First-principles data

With r²SCAN, we obtain for a Zn atom (bonded to 4 O and 1 H; to 4 O without the defect; 1.89 Å from the defect) at an O vacancy holding two H (charge 0; as two H on metals; the missing O was bonded to 4 Zn; nearest metals Zn at 1.7 Å, Zn at 2.0 Å, Zn at 2.5 Å, Zn at 3.1 Å and Zn at 3.4 Å) in amorphous In-Zn oxide (In:Zn = 1:3) (remark: not checked against measurements; a learned potential made the glass; includes a lasting rearrangement of the glass; with the core hole its sign may differ) an initial-state zinc 1s core-electron binding energy minus its mean value in the film without defects of -0.31 eV and a Zn 1s binding energy shift in the initial-state approximation, relative to the same atom without the defect of -0.16 eV.

Calculations on the etch step (*Si)SiH3 → *SiH + SiH2(g) (SiH2 leaving; once the site has reacted with 2 H2) on hydrogen-passivated Si$_{0.5}$Ge$_{0.5}$(100)-2×1 surface with a single H bonded to every dimer atom (the Si atom with initial neighbours H 1.48 Å, H 1.48 Å, H 1.49 Å, Si 2.35 Å, cleaving both its 1.48 Å and its 2.35 Å bond, 1.22 nm² slab cell) with r2SCAN+rVV10 (remark: its k-points omit Γ, so the gap may be too wide; one random arrangement of the alloy) yield a calculated thin-slab energy gap before the reaction step, taking surface states into account of 1.80 eV.

Calculations on a Zn atom (bonded to 4 O; 2.85 Å from the defect) at interstitial H (charge +1; as a hydroxyl; nearest metals In at 2.6 Å, In at 2.6 Å, In at 2.8 Å, Zn at 2.9 Å and Zn at 3.1 Å) in amorphous oxide of In and Zn in the atomic ratio 1:1 with r²SCAN (remark: not checked against measurements; a learned potential made the glass; without the cell's charged background, about 0.2 eV higher per unit of positive charge; with the core hole its sign may differ) yield an initial-state zinc 1s core-electron binding energy minus its mean value in the film without defects of -0.05 eV and a Zn 1s binding energy shift in the initial-state approximation, relative to the same atom without the defect of -0.23 eV.

Calculations on an extra Co atom in amorphous ZrSiO4 (charge +2, Fermi level at mid-gap, mean over cells' lowest sites) with DD-PBE0 on r2SCAN geometries (remark: not checked against measurements; a learned potential made the glass) yield a solution energy relative to a free Co atom of -4.57 eV.

With r2SCAN+rVV10, we obtain for ML TiOF$_{2}$ (structure type: NbOI$_{2}$) (lowest form kept from a search in a 1×2 cell, on the polar form's lattice, space group P2/c) (remark: not checked against measurements; the polar form is unstable; only roughly relaxed, and may have returned to the polar or another known form) a total energy with respect to the polar structure of -47.00 meV per 8-atom cell, a magnitude of the potential step across it of 0.00 V and a distance between the top and bottom atomic planes of 3.04 Å.

With RPBE//rev-vdW-DF2, we obtain for the dissociation of adsorbed NH$_{3}$ into adsorbed NH$_{2}$ and H on PF$_{3}$-precovered Ir(111) (2.9 PF$_{3}$ per nm²) (in-plane cell area 1.03 nm²) an E$_{TS}$ − E$_{IS}$, with the adsorbed reactant as initial state of 1.44 eV, a reverse barrier height, E$_{b}$,rev, from products at infinite separation on the surface of 0.86 eV and a change in transition-state energy from the clean surface, with both energies relative to the gas of 0.04 eV.

Calculations on a freestanding anatase (I41/amd) TiO$_{2}$ (101) slab with 6 cation layers (2×1 cell, bare, 2 La_Ti + 1 V_O per 39 Å² cell, dopants in the second cation layer) with one-shot HSE06 on r2SCAN+rVV10 orbitals and geometries (remark: the same calculation in r2SCAN+rVV10 missed its lab check) yield an E$_{seg}$(La) relative to mid-slab sites (negative if the segregated site is preferred) of 0.045 eV per La.

Calculations on Si replacing Al next to Si replacing Al in α-Al$_{2}$O$_{3}$ in R$\bar{3}$c (charge +1, spin 1/2, about C1 symmetry, nucleus: Al with 6 O at 1.84 to 1.98 Å, 3.36 Å from the atom with the most spin) with HSE (remark: this charge is never the stable one; the isotropic part lacks core polarization) yield a smallest-magnitude principal component of A(²⁷Al) of 15.8 MHz, a principal ²⁷Al hyperfine coupling of second-largest magnitude of 15.9 MHz and an aluminum-27 A-tensor principal value with the largest magnitude of 19.3 MHz.